Crystal & Case & Theory & Remark & Result \\
\hline
adsorbate-free Mo(110) & surface Mo atom (bonded to H and 10 Mo, and to C of the adsorbate; level with the adsorbate-free surface's top heavy atom; one of 2 alike) beside reacted NiCp2 (split into C10H9Ni (on Mo) and H (on Mo)), coverage 0.89 per nm² & r2SCAN on r2SCAN+rVV10 geometries & other products may be lower & Mo Bader charge (ground state) 0.13 e; final-state partial charge on Mo from Bader analysis, including the charge of the core hole -0.33 e; difference between the highest and lowest initial-state Mo 3d5/2 shifts of like atoms 0.12 eV \\
clean (010) surface of β-Ga$_2$O$_3$ & Mo atom (in ClMoO2; bonded to 2 O and Cl, and to 2 O of the surface) of reacted MoO2Cl2 (split into ClMoO2 (on Ga and O) and Cl (on Ga)), coverage 0.73 per nm² & r2SCAN on r2SCAN+rVV10 geometries & the surface is metastable, as it has a lower form; other products may be lower & Mo Bader charge (ground state) 2.66 e \\
F-terminated m-HfO$_2$($\bar{1}$11) (18.3 F nm⁻²) & Mo atom (bonded to 6 F) of intact adsorbed MoF6, coverage 0.76 per nm² & r2SCAN on r2SCAN+rVV10 geometries & the surface is metastable, as it has a lower form; a bond of the surface opens & Mo Bader charge (ground state) 3.21 e \\
Mo(110)/monoclinic HfO$_2$(010)/Mo(110) with an excess of 5.6 O atoms nm⁻² & Mo atom (bonded to 1 O at 2.03 Å, 8 Mo at 2.51 to 3.23 Å and 1 Y at 3.56 Å; bonded to the added Y; in the electrode's outer plane) at Y on Hf's site (3.0 Å into the monoclinic HfO2(010) from the electrode's outer plane) in a stack & DFT (r2SCAN) & one small model of the interface; atoms move off their sites & Mo Bader charge (ground state) 0.23 e \\
Mo atom inserted into amorphous Hf$_2$Si$_2$O$_5$N$_2$ & charge 0, mean over cells & DFT (r2SCAN) & a learned potential made the glass & Bader charge on the molybdenum (Mo) atom at the migration transition state 0.78 e; total magnetisation at the diffusion saddle point 1 Bohr magnetons; nearest-neighbour distance of Mo at the migration saddle point 2.12 angstrom; E$_{strain}$(TS) of the amorphous host, migration 2.33 eV \\